Calculated properties

Within B2GP-PLYP-D3(BJ)//ωB97X-D3(BJ), the dissociation of ReF5 into ReF4 and F in the gas phase (remark: not checked against measurements) is found to have a bond dissociation energy at 0 K of 4.07 eV.